Calculated properties

[DFT-HSE06] trigonal Cu2 Pt1 [#164], (101̄0) slab, 9.2 Å slab (remark: doubtful: it includes the strain energy of another functional's geometry): surface energy = 1.8 J/m²
[DFT-HSE06] Zn2SeTe [Cm], S substituting for Te (site 2 of 3), 1 in 9: calculated widest gap near the Fermi level = 1.866 eV, calculated gap between filled and empty levels = 1.866 eV; vs experiment: undoped ZnSe0.5Te0.5 (alloy, F-43m): band gap 2.12 eV
[DFT-r2SCAN] rhombohedral Al6 C3 N2 [#166], rhenium atom occupying an aluminum lattice site (ReAl) (next to 1 N), 1-in-24 replacement (remark: doubtful: the result may have an error that comes from the set-up or the analysis): largest spin moment on one atom = 0.036 μB
[AM05] tetragonal Ga4 Se1 Si2 Te1 [#82] (remark: doubtful: it includes the strain energy of another functional's geometry): formation energy = -0.2 eV per atom
[PET-OMAD-S (machine-learned potential)] orthorhombic As1 In4 P1 Sb2 [#38]: shear modulus (Hill average) = 21.80 GPa, Young's modulus (Hill average) = 56.86 GPa, Poisson's ratio (Hill average) = 0.304, Vickers hardness (empirical estimate) = 3.291 GPa, longitudinal speed of sound in a polycrystal = 3.754 km/s, transverse speed of sound in a polycrystal = 1.991 km/s
[r²SCAN+D3(BJ)-ATM] monoclinic Al2 In4 N1 P5 [#6], tin atom occupying a phosphorus lattice site (SnP) (site 4 of 5), 1-in-10 replacement (remark: doubtful): substitution energy = 2.3 eV
[DFT-r2SCAN] tetragonal Se1 Si1 Th1 [#139], nickel atom occupying a silicon lattice site (NiSi), 1-in-10 replacement (remark: doubtful): substitution energy = 0.8 eV
[DFT (LDA)] rhombohedral As₂Te₃, silver atom occupying a tellurium lattice site (AgTe) (3-fold site), 1-in-21 replacement: calculated gap between filled and empty levels = 0.000 eV
[DFT (LDA)] SrMgZn2Ge2, (11-20) film, about 9 Å thick (on the ordered crystal's own axes), with Ag for the outermost Zn: density of states within about 0.2 eV of the Fermi level = 0.436 states/eV per atom
[DFT-PBEsol] tetragonal Co2 Ni1 W1 [#139]: volume = 11 Å³ per atom
[PBEsol+D3] In4GaAl3Sb8 [R3m], neutral Ga-on-In antisite (site 1 of 2), 32-atom cell, from the pure elements (remark: doubtful: it includes the strain energy of another functional's geometry): formation energy = 0.0 eV
[PBEsol+D3(BJ)] orthorhombic Al2 In1 P2 Sb1 [#44], (1 0 0) slab, 12.3 Å slab: electron affinity = 4.2 eV
[DFT-r2SCAN] rhombohedral C1 Mo2 [#166], (112̄0) slab, 10.4 Å slab: work function = 4.0 eV; vs experiment: C1 Mo2 (phase not stated): work function 4.74 eV
[Stillinger-Weber (force field)] orthorhombic Cd1 Hg4 Se3 Te2 [#44]: bulk modulus = 47 GPa
[HISS] monoclinic O6 Sn1 Ta2 [#12], (0 1 0) slab, 7.7 Å slab: electron affinity = 2.5 eV
[DFT-PBEsol] Ag1 P2 Sc1 Se6, sheet: calculated widest gap near the Fermi level = 1.567 eV, calculated gap between filled and empty levels = 1.567 eV